Compound & System & Method & Remark & Overall barrier to travel 10 Å from the most stable position [eV] \\
\hline
an extra Mo atom in amorphous Y2Si2O7 & charge +2, mean over cells & HSE06 on r2SCAN geometries & not checked against measurements; a learned potential made the glass; a lower path may be missing & 3.32 \\
borosilicate glass with four B for every 15 Si, containing one interstitial Ag atom & charge state +1, averaged over cells & HSE06 on r2SCAN geometries & not checked against measurements; the glass is a bond-switching model & 0.42 \\